Simulation summary

formula & system & method & remark & result \\
\hline
the reaction BH* → B* + H* on Mo(110) precovered with 8.9 Cl per nm² & 1.12 nm² cell & harmonic transition-state theory on rev-vdW-DF2 & this method missed its lab check on clean surfaces' barriers; the barrier may be too high, as the path starts above the reactants' lowest state; the layer rearranges into a higher form than its reference, and a lower one may exist & log10(k_f/s⁻¹) at 200 °C 2.4; log10(k_f/s⁻¹) at 300 °C 4.2; log10(k_f/s⁻¹) at 400 °C 5.5 \\
CH₃N(a) → CH₂N(a) + H(a) on the Si-terminated (101̄2) face of NbSi₂ & - & harmonic transition-state theory on rev-vdW-DF2 & this method missed its lab check on barriers; the surface itself rearranges & log10(k_f/s⁻¹) at 200 °C 4.7; log10(k_f/s⁻¹) at 300 °C 6.2; log10(k_f/s⁻¹) at 400 °C 7.2; log10 of the reverse rate constant in s⁻¹ at 300 °C, per site at unit coverages 7.2 \\
reaction Ru(EtCp)(dmpd)* → Ru(EtCp)* + dmpd* on Ru(0001) precovered with 5.0 H per nm² & 1.59 nm² cell, dmpd: 2,4-dimethylpentadienyl & harmonic transition-state theory on RPBE//rev-vdW-DF2 & the search may have missed a lower arrangement of the layer; DFT didn't follow the whole path; may be too fast, as any rise to the separated fragments isn't counted; the reactant is unbound in this method, so this means little & log10(k_f/s⁻¹) at 200 °C 1.0; log10(k_f/s⁻¹) at 300 °C 3.1; log10(k_f/s⁻¹) at 400 °C 4.6 \\
the reaction CH2CHCO* → CH2CCO* + H* on Rh(111) & - & harmonic transition-state theory on optB88-vdW//rev-vdW-DF2 & the same calculation in rev-vdW-DF2 missed its lab check on barriers & log10(k_f/s⁻¹) at 200 °C 5.7; log10(k_f/s⁻¹) at 300 °C 7.2; log10(k_f/s⁻¹) at 400 °C 8.3; log10 of the reverse rate constant in s⁻¹ at 300 °C, per site at unit coverages 7.5 \\